Simulation summary

| formula | symmetry | system | method | result |
|---|---|---|---|---|
| Bi3VNbO9 | P21, No. 4 | - | PBE+U | lattice constant a 5.522 Å; lattice constant b 5.571 Å; lattice constant c 12.83 Å; β of the conventional cell 101.8 ° |
| Fe5Ni | C2/m | +1.2% uniaxial strain along [010] | GGA-PBEsol | lattice constant a 8.811 Å; lattice constant b 2.873 Å; lattice constant c 5.545 Å; density 8.427 g/cm³; mean distance to the nearest neighbour 2.430 Å; shortest distance from Fe to its first shell of neighbours 2.429 Å |
| FeNbTe4 | P2/m, No. 10 | - | rev-vdW-DF2 | lattice constant a 6.159 Å; lattice constant b 3.656 Å; lattice constant c 6.783 Å; density 7.166 g/cm³; mean distance to the nearest neighbour 2.649 Å; β of the conventional cell 90.67 ° |
| Ta2NbAsO10 | Amm2, No. 38 | biaxial ε∥ = +3%, (001) plane | GGA-PBE | lattice constant a 7.234 Å; lattice constant b 7.245 Å; lattice constant c 9.106 Å; density 4.800 g/cm³; mean distance to the nearest neighbour 1.830 Å; shortest distance from O to its first shell of neighbours 1.726 Å |